First-principles data

* amorphous mixed oxide of indium, gallium and zinc in the atomic proportions 1:1:4, O atom (bonded to 2 In, 1 Ga and 1 Zn; 2.59 Å from the defect) at interstitial H (charge +1; as a hydroxyl; nearest metals Zn at 2.4 Å, Zn at 2.4 Å, Zn at 2.5 Å, Zn at 2.7 Å and Zn at 2.8 Å): LAK on r2SCAN geometries (remark: such values missed their lab check; a learned potential made the glass) ¹⁷O C_Q -2.22 MHz
* low-density a-InGaZnO4 (ρ = 5.24 g/cm³), O atom (bonded to 2 In and 2 Ga at 1.86 to 2.42 Å), quenched sample no. 2, free of defects: r2SCAN with semicore states (remark: such values missed their lab check; a learned potential made the glass; the sign means little, as η is near 1) ¹⁷O C_Q -2.66 MHz
* amorphous mixed oxide of indium, gallium and zinc in the atomic proportions 1:3:2, O atom (bonded to 2 Ga and 1 Zn at 1.82 to 2.00 Å) (the higher in coupling of 2 such), quenched sample no. 7, free of defects: HSE06 on r2SCAN geometries (remark: such values missed their lab check; a learned potential made the glass) ¹⁷O C_Q 5.88 MHz
* amorphous mixed oxide of indium, gallium and zinc in the atomic proportions 1:1:2, O atom (bonded to 2 Ga and 1 Zn at 1.84 to 2.04 Å), quenched sample no. 3, free of defects: LAK on r2SCAN geometries (remark: such values missed their lab check; a learned potential made the glass) ¹⁷O C_Q 4.61 MHz
* Ga-Zn-O in the amorphous phase (Ga:Zn at. ratio 1:2), O atom (bonded to 1 Ga and 3 Zn; 3.18 Å from the defect) at an O vacancy holding one H (charge -1; as H on metal; the missing O was bonded to 4 Zn; nearest metals Zn at 1.6 Å, Zn at 1.8 Å, Zn at 1.9 Å, Zn at 2.1 Å and Zn at 2.9 Å): HSE06 on r2SCAN geometries (remark: such values missed their lab check; a learned potential made the glass; it may ionize in a larger cell; metals trap two of the electrons, and in HSE06 such forms are almost never as stable as charge +1; the sign means little, as η is near 1) ¹⁷O C_Q 3.24 MHz
* am-Ga2O3, O atom (of a hydroxyl; neighbours Ga at 1.88 Å (which has 5 O), Ga at 1.92 Å (5 O); H at 1.012 Å; 1.01 Å from the defect) at interstitial H (charge -1; as a hydroxyl; nearest metals Ga at 2.0 Å, Ga at 2.5 Å, Ga at 2.5 Å, Ga at 3.1 Å and Ga at 3.7 Å): LAK on r2SCAN geometries (remark: such values missed their lab check; a learned potential made the glass; metals trap two of the electrons, and in HSE06 such forms are almost never as stable as charge +1) ¹⁷O C_Q 5.72 MHz, asymmetry parameter η of the electric field gradient tensor 0.83
* amorphous In-Ga-Zn oxide (In:Ga:Zn = 1:2:1), O atom (bonded to 2 In and 1 Ga; 3.67 Å from the defect) at interstitial H (charge -1; as a hydroxyl; nearest metals Ga at 2.4 Å, Zn at 2.5 Å, Zn at 2.5 Å, In at 2.6 Å and Ga at 2.8 Å): r²SCAN (remark: such values missed their lab check; a learned potential made the glass; metals trap two of the electrons, and in HSE06 such forms are almost never as stable as charge +1) ¹⁷O C_Q 5.41 MHz, asymmetry parameter η of the electric field gradient tensor 0.26
* In-Zn-O in the amorphous phase (In:Zn at. ratio 1:3), O atom (bonded to 1 In and 3 Zn; 4.00 Å from the defect) at an O vacancy (charge 0; the missing O was bonded to 2 In and 1 Zn; nearest metals Zn at 1.6 Å, In at 1.9 Å, In at 2.3 Å, Zn at 2.7 Å and Zn at 3.1 Å): r²SCAN (remark: such values missed their lab check; a learned potential made the glass; it may ionize in a larger cell) ¹⁷O C_Q 3.09 MHz, asymmetry parameter η of the electric field gradient tensor 0.55
* Ga-Zn-O in the amorphous phase (Ga:Zn at. ratio 2:1), O atom (bonded to 2 Ga and 1 Zn; 2.85 Å from the defect) (the higher in coupling of 2 such) at an O vacancy holding two H (charge 0; as two H on metals; the missing O was bonded to 3 Ga; nearest metals Ga at 1.6 Å, Ga at 2.2 Å, Ga at 3.1 Å, Zn at 3.2 Å and Ga at 3.3 Å): LAK on r2SCAN geometries (remark: such values missed their lab check; a learned potential made the glass) ¹⁷O C_Q 4.97 MHz
* amorphous In-Ga-Zn oxide (In:Ga:Zn = 4:2:3), O atom (bonded to 1 In, 1 Ga and 2 Zn; to 1 Ga and 2 Zn without the defect; 3.51 Å from the defect) at an O vacancy holding two H (charge +2; as one H on metal and a hydroxyl; the missing O was bonded to 3 In; nearest metals In at 2.1 Å, In at 2.5 Å, Zn at 2.8 Å, In at 2.9 Å and Zn at 3.4 Å): HSE06 on r2SCAN geometries (remark: such values missed their lab check; a learned potential made the glass) ¹⁷O C_Q -3.02 MHz
* amorphous mixed oxide of indium, gallium and zinc in the atomic proportions 4:1:1, O atom (bonded to 3 In and 1 Zn at 2.03 to 2.31 Å), quenched sample no. 2, free of defects: r²SCAN (remark: such values missed their lab check; a learned potential made the glass) ¹⁷O C_Q 2.75 MHz, asymmetry parameter η of the electric field gradient tensor 0.56
* amorphous Ga-Zn oxide (Ga:Zn = 1:5), O atom (bonded to 3 Zn at 1.83 to 1.95 Å), defect-free, quenched sample 1: LAK on r2SCAN geometries (remark: such values missed their lab check; a learned potential made the glass) ¹⁷O C_Q 6.01 MHz
* amorphous In-Ga-Zn oxide (In:Ga:Zn = 2:2:1), O atom (bonded to 3 In and 1 Ga at 1.96 to 2.22 Å), defect-free, quenched sample 7: HSE06 on r2SCAN geometries (remark: such values missed their lab check; a learned potential made the glass; the sign means little, as η is near 1) ¹⁷O C_Q 2.02 MHz
* In-Ga-O in the amorphous phase (In:Ga at. ratio 1:1), O atom (neighbours Ga at 1.87 Å (which has 4 O), In at 2.04 Å (4 O), In at 2.20 Å (4 O); 2.53 Å from the defect) at an O vacancy (charge 0; the missing O was bonded to 3 In; nearest metals In at 1.8 Å, In at 2.0 Å, In at 2.0 Å, Ga at 3.2 Å and In at 3.6 Å): HSE06 on r2SCAN geometries (remark: such values missed their lab check; a learned potential made the glass) ¹⁷O C_Q 6.12 MHz, asymmetry parameter η of the electric field gradient tensor 0.14
* In-Zn-O in the amorphous phase (In:Zn at. ratio 1:2), O atom (bonded to 1 In and 2 Zn; 2.62 Å from the defect) at interstitial H (charge -1; as H on metal; nearest metals Zn at 1.6 Å, In at 1.9 Å, Zn at 2.7 Å, Zn at 2.8 Å and Zn at 2.8 Å): r²SCAN (remark: such values missed their lab check; a learned potential made the glass; the structure isn't a minimum in HSE06; usually not the lowest form at this charge; the sign means little, as η is near 1) ¹⁷O C_Q 4.01 MHz, asymmetry parameter η of the electric field gradient tensor 0.95
* am-In2O3, O atom (bonded to 4 In; 3.41 Å from the defect) at interstitial H (charge -1; as a hydroxyl; nearest metals In at 2.6 Å, In at 2.7 Å, In at 2.7 Å, In at 2.8 Å and In at 2.9 Å): r²SCAN (remark: such values missed their lab check; a learned potential made the glass; it may ionize in a larger cell; metals trap two of the electrons, and in HSE06 such forms are almost never as stable as charge +1) ¹⁷O C_Q -1.60 MHz, asymmetry parameter η of the electric field gradient tensor 0.82
* amorphous mixed oxide of indium, gallium and zinc in the atomic proportions 3:2:1, O atom (of a hydroxyl; neighbours Zn at 2.05 Å (which has 5 O), In at 2.16 Å (6 O), In at 2.63 Å (6 O); H at 0.975 Å; 0.97 Å from the defect) at interstitial H (charge +1; as a hydroxyl; nearest metals Zn at 2.4 Å, Ga at 2.5 Å, In at 2.6 Å, In at 2.9 Å and Ga at 3.0 Å): HSE06 on r2SCAN geometries (remark: such values missed their lab check; a learned potential made the glass) ¹⁷O C_Q -5.74 MHz, asymmetry parameter η of the electric field gradient tensor 0.86
* amorphous mixed oxide of indium, gallium and zinc in the atomic proportions 3:1:1, O atom (bonded to 3 In and 1 Zn; 3.84 Å from the defect) at an O vacancy holding one H (charge +1; as H on metal; the missing O was bonded to 1 In and 3 Zn; nearest metals In at 2.0 Å, Zn at 2.1 Å, Zn at 2.2 Å, Zn at 2.7 Å and Zn at 3.2 Å): HSE06 on r2SCAN geometries (remark: such values missed their lab check; a learned potential made the glass) ¹⁷O C_Q -3.20 MHz
* amorphous mixed oxide of indium, gallium and zinc in the atomic proportions 10:1:1, O atom (of a hydroxyl; neighbours In at 2.08 Å (which has 5 O), In at 2.20 Å (6 O), In at 2.58 Å (7 O); H at 0.990 Å; 0.99 Å from the defect) at interstitial H (charge -1; as a hydroxyl; nearest metals In at 2.6 Å, In at 2.7 Å, In at 2.7 Å, In at 2.8 Å and In at 2.9 Å): r²SCAN (remark: such values missed their lab check; a learned potential made the glass; it may ionize in a larger cell; metals trap two of the electrons, and in HSE06 such forms are almost never as stable as charge +1) ¹⁷O C_Q -4.86 MHz, asymmetry parameter η of the electric field gradient tensor 0.69
* amorphous In-Ga-Zn oxide (In:Ga:Zn = 1:3:6), O atom (bonded to 2 In and 2 Zn at 1.96 to 2.27 Å), defect-free, quenched sample 3: HSE06 on r2SCAN geometries (remark: such values missed their lab check; a learned potential made the glass; the sign means little, as η is near 1) ¹⁷O C_Q -2.46 MHz
* amorphous In-Ga oxide (In:Ga = 3:1), O atom (bonded to 1 In and 2 Ga at 1.90 to 2.12 Å), defect-free, quenched sample 1: HSE06 on r2SCAN geometries (remark: such values missed their lab check; a learned potential made the glass) ¹⁷O C_Q 4.90 MHz
* amorphous In-Ga-Zn oxide (In:Ga:Zn = 5:1:3), O atom (bonded to 3 In and 1 Zn at 1.93 to 2.26 Å), defect-free, quenched sample 2: r²SCAN (remark: such values missed their lab check; a learned potential made the glass) ¹⁷O C_Q 2.25 MHz, asymmetry parameter η of the electric field gradient tensor 0.14
* amorphous mixed oxide of indium, gallium and zinc in the atomic proportions 2:1:1, O atom (bonded to 2 In and 1 Ga; 3.73 Å from the defect) at interstitial H (charge -1; as a hydroxyl; nearest metals Zn at 2.5 Å, Zn at 2.6 Å, Ga at 2.7 Å, In at 2.8 Å and Ga at 3.0 Å): HSE06 on r2SCAN geometries (remark: such values missed their lab check; a learned potential made the glass; the structure isn't a minimum in HSE06; metals trap two of the electrons, and in HSE06 such forms are almost never as stable as charge +1; includes a lasting rearrangement of the glass) ¹⁷O C_Q -4.40 MHz
* amorphous mixed oxide of indium, gallium and zinc in the atomic proportions 5:1:6, O atom (bonded to 1 In and 3 Zn at 1.96 to 2.34 Å), quenched sample no. 3, free of defects: r2SCAN with semicore states (remark: such values missed their lab check; a learned potential made the glass) ¹⁷O C_Q -1.96 MHz